crystal  symmetry  theory  magnetic moment per atom [Bohr magnetons per atom]
tetragonal GaNi14Ta  P4/mmm  r²SCAN  0.41
monoclinic CoMn2N8Sr8  C2/m  r²SCAN  0.05
rhombohedral O8RbRu2  R-3m  r²SCAN  0.09
tetragonal ordered FeTe0.5Se0.5  P4mm  r²SCAN+rVV10  0.00